When Ba₂MgAu (space group P4/mmm, No. 123) is calculated with PET-OMat-S (machine-learned potential), the polycrystalline shear modulus in the Voigt-Reuss-Hill approximation is 11.25 GPa, the E_Hill is 28.82 GPa, the elastic stiffness constant C11 is 36.65 GPa, the elastic stiffness constant C12 is 16.29 GPa, the elastic stiffness constant C13 is 15.85 GPa and the elastic stiffness constant C33 is 29.01 GPa.

We ran PET-OMat-S (machine-learned potential) on Cr₂Pd₄AgAu (space group I4/mmm, No. 139) and found that its polycrystalline shear modulus in the Voigt-Reuss-Hill approximation is 62.73 GPa, its E_Hill is 161.1 GPa, its highest Gamma-point phonon wavenumber of the calculated cell is 221.1 1/cm, its ΔE_mix vs. P4/mmm CrPd₂Au and P4/mmm CrPd₂Ag is -2.708 meV/atom, its Poisson's ratio (Voigt–Reuss–Hill average) is 0.284 and its longitudinal wave velocity of the polycrystalline aggregate is 4.331 km s⁻¹.

We ran MACE-MPA-0 (machine-learned potential) on HfZr₃N₄O₂ (space group Amm2, No. 38) and found that its polycrystalline shear modulus in the Voigt-Reuss-Hill approximation is 26.70 GPa, its E_Hill is 75.01 GPa, its highest Gamma-point phonon wavenumber of the calculated cell is 727.5 1/cm, its ΔE_mix vs. I4/mmm Zr₂N₂O and I4/mmm Hf₂N₂O is -5.542 meV/atom, its Poisson's ratio (Voigt–Reuss–Hill average) is 0.405 and its longitudinal wave velocity of the polycrystalline aggregate is 5.786 km s⁻¹.

When CaScAu4 (space group P4/mmm) is calculated with SevenNet-l3i5 (machine-learned potential), the polycrystalline shear modulus in the Voigt-Reuss-Hill approximation is 24.96 GPa, the E_Hill is 67.86 GPa, the elastic stiffness constant C11 is 99.90 GPa, the elastic stiffness constant C12 is 74.99 GPa, the elastic stiffness constant C13 is 66.07 GPa and the elastic stiffness constant C33 is 110.5 GPa.

We ran PET-OMat-S (machine-learned potential) on PdNi₂Au₃Sn₆ (space group P3̄m1, No. 164) and found that its polycrystalline shear modulus in the Voigt-Reuss-Hill approximation is 27.22 GPa, its E_Hill is 73.93 GPa, its elastic stiffness constant C11 is 110.2 GPa, its elastic stiffness constant C12 is 70.58 GPa, its elastic stiffness constant C13 is 70.49 GPa and its elastic stiffness constant C33 is 143.7 GPa.

When Mg₅YAg₆ (space group P2/m, No. 10) is calculated with PET-OMAD-S (machine-learned potential), the polycrystalline shear modulus in the Voigt-Reuss-Hill approximation is 23.02 GPa, the E_Hill is 61.88 GPa and the Poisson's ratio (Voigt–Reuss–Hill average) is 0.344.

We ran MACE-MPA-0 (machine-learned potential) on BaGa₄O₇ (space group Pmn2₁, No. 31) and found that its polycrystalline shear modulus in the Voigt-Reuss-Hill approximation is 27.93 GPa, its E_Hill is 61.83 GPa and its Poisson's ratio (Voigt–Reuss–Hill average) is 0.107.

When ordered Sn₀.₂Ge₀.₈Te (space group Cm, No. 8) is calculated with PET-OMat-S (machine-learned potential), the polycrystalline shear modulus in the Voigt-Reuss-Hill approximation is 17.98 GPa, the E_Hill is 44.93 GPa, the Poisson's ratio (Voigt–Reuss–Hill average) is 0.249, the longitudinal wave velocity of the polycrystalline aggregate is 3.018 km s⁻¹, the transverse elastic wave velocity in the polycrystal is 1.744 km s⁻¹ and the ΘD (elastic) is 186.7 K.

When TiNb₂Mo₃ (space group Amm2, No. 38) is calculated with PET-MAD-S 1.6 (machine-learned potential), the polycrystalline shear modulus in the Voigt-Reuss-Hill approximation is 51.97 GPa, the E_Hill is 140.0 GPa, the Poisson's ratio (Voigt–Reuss–Hill average) is 0.347, the longitudinal wave velocity of the polycrystalline aggregate is 5.057 km s⁻¹, the transverse elastic wave velocity in the polycrystal is 2.446 km s⁻¹ and the ΘD (elastic) is 320.7 K.

We ran Stillinger-Weber (force field) on Hg₆Cd₂Se₃STe₄ (space group Pm, No. 6) and found that its polycrystalline shear modulus in the Voigt-Reuss-Hill approximation is 18.27 GPa, its E_Hill is 48.53 GPa, its highest Gamma-point phonon wavenumber of the calculated cell is 335.6 1/cm, its ΔE_mix vs. R3m Hg₃CdSe₂Te₂ and R3m Hg₃CdS₂Te₂ is 2.707 meV/atom, its Poisson's ratio (Voigt–Reuss–Hill average) is 0.328 and its longitudinal wave velocity of the polycrystalline aggregate is 3.076 km s⁻¹.

When Sr₂WO₅ (space group C2, No. 5) is calculated with MACE-MPA-0 (machine-learned potential), the polycrystalline shear modulus in the Voigt-Reuss-Hill approximation is 18.62 GPa, the E_Hill is 50.30 GPa, the highest Gamma-point phonon wavenumber of the calculated cell is 762.4 1/cm, the Poisson's ratio (Voigt–Reuss–Hill average) is 0.350, the longitudinal wave velocity of the polycrystalline aggregate is 3.976 km s⁻¹ and the transverse elastic wave velocity in the polycrystal is 1.908 km s⁻¹.

We ran SevenNet-0 (machine-learned potential) on Sc₂Al₃SiGe (space group Cm, No. 8) and found that its polycrystalline shear modulus in the Voigt-Reuss-Hill approximation is 25.41 GPa, its E_Hill is 69.45 GPa, its highest Gamma-point phonon wavenumber of the calculated cell is 316.3 1/cm, its ΔE_mix vs. C2/m Sc₂Al₃Ge₂ and C2/m Sc₂Al₃Si₂ is 4.376 meV/atom, its Poisson's ratio (Voigt–Reuss–Hill average) is 0.366 and its longitudinal wave velocity of the polycrystalline aggregate is 5.762 km s⁻¹.

We ran PET-OMat-S (machine-learned potential) on Ir4Co3Ru2 (space group Imm2) and found that its polycrystalline shear modulus in the Voigt-Reuss-Hill approximation is 168.9 GPa, its E_Hill is 405.7 GPa, its highest Gamma-point phonon wavenumber of the calculated cell is 227.9 1/cm, its ΔE_mix vs. I4/mmm Ir₄Co₅ and I4/mmm Ir₄Ru₅ is 47.26 meV/atom, its Poisson's ratio (Voigt–Reuss–Hill average) is 0.201 and its longitudinal wave velocity of the polycrystalline aggregate is 5.293 km s⁻¹.

When IrCo₂Ni (space group P6̄m2, No. 187) is calculated with PET-OMat-S (machine-learned potential), the polycrystalline shear modulus in the Voigt-Reuss-Hill approximation is 104.3 GPa, the E_Hill is 267.1 GPa, the elastic stiffness constant C11 is 372.8 GPa, the elastic stiffness constant C12 is 143.0 GPa, the elastic stiffness constant C13 is 111.8 GPa and the elastic stiffness constant C33 is 353.5 GPa.

When Lu₂SnGeO₇ (space group Imma, No. 74) is calculated with MACE-MPA-0 (machine-learned potential), the polycrystalline shear modulus in the Voigt-Reuss-Hill approximation is 108.0 GPa, the E_Hill is 275.3 GPa, the highest Gamma-point phonon wavenumber of the calculated cell is 738.0 1/cm, the ΔE_mix vs. Fd3̄m Lu₂Sn₂O₇ and Fd3̄m Lu₂Ge₂O₇ is 3.471 meV/atom, the Poisson's ratio (Voigt–Reuss–Hill average) is 0.275 and the longitudinal wave velocity of the polycrystalline aggregate is 6.445 km s⁻¹.

When RhBi4 (space group P4/nbm) is calculated with MACE-MPA-0 (machine-learned potential), the polycrystalline shear modulus in the Voigt-Reuss-Hill approximation is 14.66 GPa, the E_Hill is 40.45 GPa, the elastic stiffness constant C11 is 109.3 GPa, the elastic stiffness constant C12 is 50.61 GPa, the elastic stiffness constant C13 is 35.95 GPa and the elastic stiffness constant C33 is 64.84 GPa.